Computed values

According to optB88-vdW//r2SCAN+rVV10, the reaction O-H* + HfCp(OMe)3 → O-Hf(OMe)3* + CpH (HfCp(OMe)3 = (cyclopentadienyl)trimethoxohafnium) at a full inhibitor layer of aniline (bound by aniline + OH* → C6H6N* + H2O; 4.2 per nm²), less one molecule per cell, on a-HfO2 (6.7 OH/nm²) (supercell area of 1.19 nm²) (remark: not checked against measurements; a higher saddle may lie on the way; one patch of a glass that a learned potential made; the top may be a constrained point on the way into the layer) has an apparent barrier (transition state vs. separated reactants) of -0.36 eV, a barrier height measured from the adsorbed state of 0.85 eV and a transition-state destabilization by the inhibitor (positive if raised), inhibited minus uninhibited surface at their respective best sites of 1.27 eV.